formula	case	method	remark	ΔE_B(Ga 1s, initial state) with respect to the pristine-film Ga average [eV]	Ga 1s BE shift (initial state only, same atom, defective minus pristine) [eV]
low-density non-crystalline InGaZnO4 (mass density 5.53 g/cm³)	Ga atom (bonded to 5 O; to 4 O without the defect; 2.46 Å from the defect) at interstitial H (charge -1; as a hydroxyl; nearest metals Zn at 2.4 Å, Ga at 2.4 Å, Ga at 2.5 Å, Ga at 2.6 Å and In at 2.7 Å)	r2SCAN	not checked against measurements; a learned potential made the glass; metals trap two of the electrons, and in HSE06 such forms are almost never as stable as charge +1; includes a lasting rearrangement of the glass; without the cell's charged background, about 0.2 eV higher per unit of positive charge; with the core hole its sign may differ	0.06	0.07
non-crystalline Ga2O3	Ga atom (bonded to 5 O; 3.79 Å from the defect) at an O vacancy holding one H (charge -1; as H on metal; the missing O was bonded to 3 Ga; nearest metals Ga at 1.6 Å, Ga at 1.9 Å, Ga at 2.4 Å, Ga at 3.2 Å and Ga at 3.5 Å)	r2SCAN	not checked against measurements; a learned potential made the glass; metals trap two of the electrons, and in HSE06 such forms are almost never as stable as charge +1; without the cell's charged background, about 0.2 eV higher per unit of positive charge; with the core hole its sign may differ	0.33	0.39
a-GaZnO (Ga:Zn = 5:1)	Ga atom (bonded to 4 O; 3.52 Å from the defect) at interstitial H (charge +1; as a hydroxyl; nearest metals Ga at 2.3 Å, Ga at 2.4 Å, Zn at 2.4 Å, Ga at 2.7 Å and Ga at 2.8 Å)	r2SCAN	not checked against measurements; a learned potential made the glass; without the cell's charged background, about 0.2 eV higher per unit of positive charge; with the core hole its sign may differ	0.03	0.20
amorphous oxide with a metal composition of In:Ga:Zn = 1:1:2	Ga atom (bonded to 5 O; 3.99 Å from the defect) at an O vacancy (charge 0; the missing O was bonded to 1 Ga and 2 Zn; nearest metals Ga at 1.5 Å, Zn at 1.6 Å, Zn at 2.0 Å, Zn at 3.5 Å and Zn at 3.6 Å)	r2SCAN	not checked against measurements; a learned potential made the glass; with the core hole its sign may differ	-0.05	-0.04
amorphous oxide with a metal composition of In:Ga:Zn = 1:3:2	Ga atom (bonded to 4 O; 3.62 Å from the defect) at interstitial H (charge +1; as a hydroxyl; nearest metals Ga at 2.5 Å, Ga at 2.6 Å, In at 2.9 Å, In at 3.3 Å and Zn at 3.5 Å)	r2SCAN	not checked against measurements; a learned potential made the glass; without the cell's charged background, about 0.2 eV higher per unit of positive charge; with the core hole its sign may differ	0.16	0.00
amorphous oxide with a metal composition of In:Ga:Zn = 2:2:1	Ga atom (with a share of the trapped electrons; neighbours O at 1.84, 1.92 and 2.02 Å; nearest metal In at 2.64 Å; 3.41 Å from the defect) at interstitial H (charge -1; as a hydroxyl; nearest metals Ga at 2.7 Å, In at 2.7 Å, In at 2.8 Å, In at 2.9 Å and In at 3.1 Å)	r2SCAN	not checked against measurements; a learned potential made the glass; metals trap two of the electrons, and in HSE06 such forms are almost never as stable as charge +1; without the cell's charged background, about 0.2 eV higher per unit of positive charge; with the core hole its sign may differ	-0.05	0.17
a-GaZnO (Ga:Zn = 2:1)	Ga atom (bonded to 5 O; 3.85 Å from the defect) at an O vacancy holding one H (charge -1; as H on metal; the missing O was bonded to 2 Ga and 2 Zn; nearest metals Ga at 1.1 Å, Ga at 1.7 Å, Zn at 2.5 Å, Ga at 3.2 Å and Zn at 3.4 Å)	r2SCAN	not checked against measurements; a learned potential made the glass; metals trap two of the electrons, and in HSE06 such forms are almost never as stable as charge +1; includes a lasting rearrangement of the glass; without the cell's charged background, about 0.2 eV higher per unit of positive charge; with the core hole its sign may differ	-0.48	-0.45
amorphous In-Ga-Zn oxide (In:Ga:Zn = 2:1:2)	Ga atom (neighbours O at 1.85, 1.86 and 1.87 Å; H at 1.67 Å; nearest metal Zn at 3.08 Å; 1.67 Å from the defect) at an O vacancy holding one H (charge -1; as H on metal; the missing O was bonded to 2 Ga and 1 Zn; nearest metals Zn at 1.7 Å, Ga at 1.8 Å, Ga at 2.6 Å, Zn at 2.9 Å and In at 3.2 Å)	r2SCAN	not checked against measurements; a learned potential made the glass; it may ionize in a larger cell; metals trap two of the electrons, and in HSE06 such forms are almost never as stable as charge +1; includes a lasting rearrangement of the glass; without the cell's charged background, about 0.2 eV higher per unit of positive charge; with the core hole its sign may differ	0.44	0.49
amorphous oxide with a metal composition of In:Ga:Zn = 1:4:1	Ga atom (bonded to 4 O; 2.81 Å from the defect) at an O vacancy holding two H (charge +2; as one H on metal and a hydroxyl; the missing O was bonded to 3 Ga; nearest metals Ga at 1.8 Å, Ga at 2.4 Å, Ga at 2.8 Å, Ga at 2.9 Å and Ga at 3.1 Å)	r2SCAN	not checked against measurements; a learned potential made the glass; without the cell's charged background, about 0.2 eV higher per unit of positive charge; with the core hole its sign may differ	0.51	0.36
a-GaZnO (Ga:Zn = 1:2)	Ga atom (bonded to 4 O; 3.68 Å from the defect) at an O vacancy holding two H (charge +2; as one H on metal and a hydroxyl; the missing O was bonded to 2 Ga and 1 Zn; nearest metals Ga at 1.8 Å, Ga at 1.9 Å, Zn at 2.3 Å, Zn at 2.7 Å and Zn at 3.6 Å)	r2SCAN	not checked against measurements; a learned potential made the glass; without the cell's charged background, about 0.2 eV higher per unit of positive charge; with the core hole its sign may differ	0.32	0.11
amorphous oxide with a metal composition of In:Ga:Zn = 1:2:1	Ga atom (with a share of the trapped electrons; neighbours O at 1.85, 1.87 and 1.95 Å; nearest metal In at 2.56 Å; 1.63 Å from the defect) at an O vacancy (charge 0; the missing O was bonded to 1 In, 2 Ga and 1 Zn; nearest metals Ga at 1.6 Å, In at 1.7 Å, Ga at 2.1 Å, Zn at 2.5 Å and Zn at 3.6 Å)	r2SCAN	not checked against measurements; a learned potential made the glass; with the core hole its sign may differ	-0.15	-0.08
a-InGaO (In:Ga = 1:1)	Ga atom (bonded to 4 O; 3.65 Å from the defect) at an O vacancy holding two H (charge 0; as two H on metals; the missing O was bonded to 2 In and 1 Ga; nearest metals Ga at 1.9 Å, In at 2.1 Å, In at 2.2 Å, Ga at 3.6 Å and In at 3.7 Å)	r2SCAN	not checked against measurements; a learned potential made the glass; with the core hole its sign may differ	0.11	0.04